Computed values

A Si atom (in C2H9N2Si; bonded to N and 2 C, and to O of the surface) of the adsorbed product of the step O-SiMe2(NMe2)* + N2H4 → O-SiMe2(NHNH2)* + HNMe2 (earlier: SiMe2(NMe2)2 binds at O-H and loses NMe2 as HNMe2) on α-cristobalite SiO₂(101) surface with 4.9 single silanol groups per nm² (adsorbate coverage of 0.61 per nm²) was studied in r2SCAN on r2SCAN+rVV10 geometries (remark: the product may have lower forms), where its Bader charge of Si (ground state) equals 2.98 e, its Bader charge of Si (with the core hole, counting its charge) equals 2.51 e and its adsorbate's gain of Bader electrons with the core hole (which overstates the charge transfer) equals 0.20.
Within r2SCAN on r2SCAN+rVV10 geometries, a surface Si atom (bonded to 3 Si, and to Ru of the adsorbate; 0.2 Å below the adsorbate-free surface's top heavy atom) beside intact adsorbed RuCp2 on clean Si(100)-p(2×2) with buckled dimers (adsorbate coverage of 0.85 per nm²) (remark: partly dissociated, with a bond stretched by over 18%) is found to have a Bader charge of Si (ground state) of 0.44 e and a Bader charge of Si (with the core hole, counting its charge) of -1.02 e.